Computed values

We ran a search for surface states (r2SCAN+rVV10) on Bi2In4S9 [P21/m] and found that its computed extension of empty surface states into the gap from the conduction band edge is 1.15 eV, its computed band gap narrowing due to occupied surface states is 0.00 eV and its computed energy range of the band gap covered by surface states is 1.15 eV.
We ran r²SCAN on Pd₄CaSb₂ [P4₂/mnm] and found that its density is 8.61 g/cm^3, its decomposition energy (negative if stable) is 27 meV per atom, its atomization energy per atom is 4.03 eV/atom and its D(E_F) is 0.50 per eV per atom.
When Sn₃InY₂ [Cmmm] is calculated with r2SCAN+rVV10, the average volume per atom is 25 Å³/atom.
We ran r2SCAN+rVV10 on Mg4ZnSe5 [Cmc21] and found that its modulus of rigidity (G) is 18 GPa and its Young modulus is 49 GPa.
We ran r2SCAN+rVV10 on SbSiTe₃ [R-3] and found that its density is 5.43 g/cm^3, its decomposition energy (negative if stable) is -24 meV per atom and its atomization energy per atom is 3.14 eV/atom.
When alpha′-InAg₃(111) surface is calculated with r²SCAN (remark: on (111), nearest to Ag and In), the r²SCAN co-adsorption energy of adjacent H₂ fragments is 0.85 eV.
We ran r²SCAN on the (11-2) surface of MgSnAsP [Cc] and found that its surface energy γ is 0.8 J m⁻².
When Pd₅Li₇(10-1) surface [C2/m] is calculated with the study of adsorption in BEEF-vdW (on RPBE's structures), the standard deviation of the hydrogen adsorption energy over the BEEF-vdW ensemble is 0.10 eV, the standard deviation of the sulfur adsorption energy over the BEEF-vdW ensemble is 0.17 eV and the spread of the difference between the H* and S* binding energies across the BEEF-vdW ensemble is 0.12 eV.